DFT results

zinc-blende AlAs, (Hᵢ–C_As) defect complex, charge -2, atom: C with 4 Al at 1.97 to 2.02 Å, part of the defect | r2SCAN ΔSCF (remark: such values missed their lab check; one k-point can split like atoms by about 0.3 eV) | core-level C 1s binding-energy shift (relative to C on As's site at charge -1) -0.77 eV | initial-state part of the C 1s shift (relative to C on As's site at charge -1) -0.77 eV | final-state (screening) part of the C 1s shift (relative to C on As's site at charge -1) 0.00 eV
bare, unpassivated (1̄11) surface of the monoclinic polymorph of ZrO₂, C atom (bonded to H, 2 C and Mg; one of 3 alike) of intact adsorbed MgCp2, adsorbate coverage of 0.75 per nm² | PBEsol ΔSCF on r2SCAN+rVV10 geometries (remark: not checked against measurements; partly dissociated, with a bond stretched by over 18%) | core-level C 1s binding-energy shift (relative to C bonded to H, 2 C and Mg in gaseous MgCp2) -0.83 eV
bare Pt(111), C atom (in C9H15Pt; bonded to 2 H and C, and to Pt of the surface) of the adsorbed product of the step Pt(MeCp)Me3 → C9H15Pt* + H* (Pt(MeCp)Me3 dissociates at a C-H bond of the ring's methyl), coverage 0.94 per nm² | RPBE ΔSCF on r2SCAN+rVV10 geometries (remark: not checked against measurements; the program warned about the relaxation's electronic state; the product may have lower forms) | core-level C 1s binding-energy shift (relative to C bonded to H, 2 C and Pt in gaseous Pt(MeCp)Me3, C-C 1.43 Å, C-Pt 2.33 Å, after adding the adsorbate-free surface's work function) -0.50 eV
p(2×2) asymmetric-dimer reconstruction of clean Si(100), C atom (in C4H13N2Si; bonded to 3 H and N; C-N 1.45 Å) of reacted SiH(NMe2)3 (split into C4H13N2Si (on Si) and C2H6N (on Si)), adsorbate coverage of 0.85 per nm² | PBEsol ΔSCF on r2SCAN+rVV10 geometries (remark: not checked against measurements; other products may be lower) | core-level C 1s binding-energy shift (relative to C bonded to 3 H and N in gaseous SiH(NMe2)3) -0.22 eV
bare C54-TiSi2(001), C atom (in C2H6Al; bonded to 3 H and Al) of reacted AlHMe2 (split into C2H6Al (on Si and Ti) and H (on Si and Ti)), coverage 0.64 per nm² | r2SCAN ΔSCF on r2SCAN+rVV10 geometries (remark: not checked against measurements; the thin slab distorts; the surface is metastable, as it has a lower form; other products may be lower) | core-level C 1s binding-energy shift (relative to C bonded to 3 H and Al in gaseous AlHMe2, after adding the adsorbate-free surface's work function) -1.74 eV | initial-state part of the C 1s shift (relative to C bonded to 3 H and Al in gaseous AlHMe2, after adding the adsorbate-free surface's work function) 0.79 eV | final-state (screening) part of the C 1s shift (relative to C bonded to 3 H and Al in gaseous AlHMe2, after adding the adsorbate-free surface's work function) -2.53 eV
surface-hydroxylated anatase TiO₂(001) (4.7 OH_t/nm²), C atom (in C9H24N3Ti; bonded to 3 H and C; one of 3 alike) of the adsorbed product of the step O-H* + Ti(NEtMe)4 → O-Ti(NEtMe)3* + HNEtMe, adsorbate coverage of 0.78 per nm² | r2SCAN ΔSCF on r2SCAN+rVV10 geometries (remark: not checked against measurements; the real surface's full reconstruction is left out; the product may have lower forms) | core-level C 1s binding-energy shift (relative to C bonded to 3 H and C in gaseous Ti(NEtMe)4) -0.19 eV | initial-state part of the C 1s shift (relative to C bonded to 3 H and C in gaseous Ti(NEtMe)4) 0.62 eV | final-state (screening) part of the C 1s shift (relative to C bonded to 3 H and C in gaseous Ti(NEtMe)4) -0.81 eV
Ir(111), with a quarter layer of O in fcc hollows (2×2), C atom (bonded to O and Co, and to Ir of the surface; one of 2 alike) of intact adsorbed dicobalt hexacarbonyl tert-butylacetylene, coverage 0.98 per nm² | PBEsol ΔSCF on r2SCAN+rVV10 geometries (remark: not checked against measurements; at best metastable, as a reacted form is lower) | core-level C 1s binding-energy shift (relative to C bonded to O and Co in gaseous CCTBA, a mean over 6 such atoms, after adding the adsorbate-free surface's work function) -1.69 eV
Mo(110) (clean surface), C atom (bonded to 3 H and C; one of 8 alike) of intact adsorbed Hf(NEt2)4, adsorbate coverage of 0.65 per nm² | r2SCAN ΔSCF on r2SCAN+rVV10 geometries (remark: not checked against measurements) | core-level C 1s binding-energy shift (relative to C bonded to 3 H and C in gaseous Hf(NEt2)4, after adding the adsorbate-free surface's work function) -0.34 eV | initial-state part of the C 1s shift (relative to C bonded to 3 H and C in gaseous Hf(NEt2)4, after adding the adsorbate-free surface's work function) 1.87 eV | final-state (screening) part of the C 1s shift (relative to C bonded to 3 H and C in gaseous Hf(NEt2)4, after adding the adsorbate-free surface's work function) -2.21 eV